Simulation summary

At the r2SCAN meta-GGA level, Pt3Ge2 (Pnma) shows a plasma frequency of 3.66 eV, an RMS Fermi velocity of 5.25 ×10⁵ m/s, a figure of merit ρ0λ of 20.7 ×10⁻¹⁶ Ω m², a lowest plasma frequency ωp of 3.01 eV, a ħω_p (max) of 4.41 eV and a ρλ product along the best axis of 15.0 ×10⁻¹⁶ Ω m².
According to r2SCAN meta-GGA, Pd6Sr2Si (R-3m) has a minimum palladium–silicon bond distance d_min of 2.39 Å and a minimum strontium–palladium bond distance d_min of 3.01 Å.
According to r2SCAN meta-GGA, Zn2P3Cl (C2/c) has an average Bader charge of Zn of 0.79 e, an average Bader charge of P of -0.30 e and an average Bader charge of Cl of -0.68 e.
According to HSE06 hybrid DFT, Sn2MnO2Br2 (C2/m) has a max abs(m) in Mn atomic spheres of 4.16 Bohr magnetons.
According to r2SCAN meta-GGA, zinc orthosilicate phase IV has a principal component of the electric field gradient at the silicon site of 0.81 ×10²¹ V/m² and an electric field gradient asymmetry η at the silicon nucleus of 0.40.
At the r2SCAN meta-GGA level, Na7Y2(P3O10)(P2O7)2 (P2/c) shows a mh* (∥ b) of 6.2 m0.
According to r2SCAN meta-GGA, IrNaCs2F6 (Fm-3m) has an average Bader charge of Cs of 0.92 e, an average Bader charge of Na of 0.92 e, an average Bader charge of Ir of 1.69 e and an average Bader charge of F of -0.74 e.
According to HSE06 hybrid DFT, Li5SbO4 (P21/m) has a computed E_gap of 4.09 eV.
At the r2SCAN meta-GGA level, AgKSeF6 (P312) shows a K 3p orbital occupancy per atom of 6.0, a DOS-weighted average of E − E_VBM over occupied K 3p states of -11.38 eV, an Ag 4d orbital occupancy per atom of 9.9, a DOS-weighted average of E − E_VBM over occupied Ag 4d states of -0.54 eV, a Se 4p orbital occupancy per atom of 1.7 and a DOS-weighted average of E − E_VBM over occupied Se 4p states of -6.67 eV.
According to HSE06 hybrid DFT, La3SbS2 (Immm) has a computed E_gap of 0.00 eV.
At the r2SCAN meta-GGA level, PdYP (P21/m) shows a plasma frequency of 1.03 eV, an RMS Fermi velocity of 2.58 ×10⁵ m/s, a figure of merit ρ0λ of 133 ×10⁻¹⁶ Ω m², a lowest plasma frequency ωp of 0.74 eV, a ħω_p (max) of 1.17 eV and a ρλ product along the best axis of 100 ×10⁻¹⁶ Ω m².
At the HSE06 hybrid DFT level, RuBiSbO6 (P-31c) shows a computed E_gap of 1.75 eV.